Within TM, trigonal uranium(V,VI) oxide (P-31m) is found to have a net spin moment of 0.18 μB/atom. Within r2SCAN+rVV10, tetragonal Hf3TaFe4 (P4/mmm) is found to have a net spin moment of 0.15 μB/atom.